AgCuCdGeSeS₃ (P1, #1) was studied in PET-OMAD-S+D3(BJ) (machine-learned potential), where its bulk modulus equals 72 GPa. Cd₂HgSTe₂ (I-4m2, #119) was studied in r2SCAN, where its formation energy equals -0.49 eV/atom. Within r2SCAN, ScSi₂ (P2₁/m, #11) (on the lattice of TiSi2) is found to have a lowest optical phonon at the zone centre (negative if imaginary) of 202.9 cm⁻¹. LaSbO₃ (R3m, #160) was studied in MS2, where its hole mass (harmonic mean over directions) equals 2.563 m_e.